Computed values

subsurface F_i in Mo3Si(110) (Si termination), 1.5 fluorine atoms per nm², in the most stable of the sites lying 2.15 to 4.3 Å under the surface; rev-vdW-DF2 (remark: this method missed its lab check on pure metals); F absorption energy relative to gas-phase HF − ½ H2 (negative = exothermic) 4.13 eV; energy relative to adsorbed F 5.29 eV
BN (F-43m), fluorine diffusing interstitially, path: the lowest for long-range travel, charge -1; GGA-PBEsol (remark: depends on the cell's size; not checked against measurements); E_mig 1.28 eV; migration volume ΔVm = ∂Em/∂P 1.5 Å3; strain derivative of the migration barrier for biaxial strain in the (001) plane (tensile positive), minimum over orientations -71 meV/%; rate of change of the diffusion barrier with equibiaxial tensile strain in the (001) plane, highest value over orientations -51 meV/%; lowest (signed) strain coefficient of the migration energy among orientations, under uniaxial tension along [110] -261 meV/%; upper limit over orientations of the slope of hopping barrier versus tensile strain, uniaxial loading along [110] 189 meV/%
TaH3 + H⁺ + 2e⁻ channel in the electron ionization of gas-phase TaH4; CCSD(T)//ωB97X-D3(BJ) (remark: not checked against measurements); Eth (thermochemical, 0 K) 16.61 eV
gaseous LaO(OH), name: hydroxooxolanthanum; ωB97M-V without VV10//ωB97X-D3(BJ) (remark: not checked against measurements); α_iso (static, electronic) 6.98 Å3
Mo-site Ag in free-standing 2H-MoS2 single layer; HSE (remark: such sites, shapes and spins missed their lab check); d_min(Ag–S) in charge state -1 2.48 Å; Bader charge on Ag (q = -1) 0.47 e; N_↑ − N_↓ (q = -2) 1 μB; d_min(Ag–S) in charge state -2 2.56 Å; Bader charge on Ag (q = -2) 0.42 e
sinoite (N2OSi2), boron diffusing interstitially, path: the lowest for long-range travel within one plane, charge -1; HSE (remark: not checked against measurements); lowest principal value of the elastic dipole difference, saddle point minus orientation-averaged ground state (positive = expansive) -8.4 eV; ΔP2 (ΔP1 ≤ ΔP2 ≤ ΔP3), principal values of the saddle-point elastic dipole minus the orientation-averaged ground-state dipole, positive = expansive -5.6 eV; largest principal value of the saddle-point elastic dipole tensor relative to the orientationally averaged ground-state dipole tensor (positive for lattice expansion) 7.2 eV
oxygen vacancy (V_O) in amorphous indium gallium zinc oxide with In:Ga:Zn = 2:1:2, electron chemical potential at the CBM, ½O2 as the reservoir; DD-PBE0 (remark: a learned potential made the glass; not checked against measurements); σ of the defect formation energy E^f over all sampled sites for q = +2 0.66 eV
reaction Ru(EtCp)(dmpd)* → Ru(CH3C(CH2)CC(CH2)CH3)(EtCp)* + H* on Ru(10-11), dmpd: 2,4-dimethylpentadienyl; harmonic transition-state theory on RPBE//rev-vdW-DF2 (remark: the reactant is unbound in this method, so this means little); decadic logarithm of the forward rate coefficient in s⁻¹ at 200 °C 7.9; decadic logarithm of the forward rate coefficient in s⁻¹ at 300 °C 9.0; decadic logarithm of the forward rate coefficient in s⁻¹ at 400 °C 9.8